{"formula": "amorphous indium zinc oxide with an atomic In:Zn ratio of 1:2", "case": "Zn atom (bonded to 3 O and 1 H; to 5 O without the defect; 1.71 Å from the defect) at an O vacancy holding one H (charge -1; as H on metal; the missing O was bonded to 1 In and 3 Zn; nearest metals Zn at 1.9 Å, Zn at 2.1 Å, In at 2.3 Å, Zn at 2.4 Å and Zn at 2.8 Å)", "xc": "r2SCAN", "remark": "such values missed their lab check; a learned potential made the glass; it may ionize in a larger cell; metals trap two of the electrons, and in HSE06 such forms are almost never as stable as charge +1", "nuclear quadrupole coupling constant C_Q of ⁶⁷Zn [MHz]": -19.0, "quadrupolar asymmetry parameter ηQ": 0.61}
{"formula": "amorphous gallium zinc oxide with an atomic Ga:Zn ratio of 1:5", "case": "Zn atom (bonded to 4 O; 2.43 Å from the defect) at interstitial H (charge -1; as a hydroxyl; nearest metals Zn at 2.4 Å, Zn at 2.5 Å, Zn at 2.5 Å, Zn at 2.8 Å and Zn at 3.1 Å)", "xc": "HSE06 on r2SCAN geometries", "remark": "such values missed their lab check; a learned potential made the glass; it may ionize in a larger cell; metals trap two of the electrons, and in HSE06 such forms are almost never as stable as charge +1", "nuclear quadrupole coupling constant C_Q of ⁶⁷Zn [MHz]": -13.3}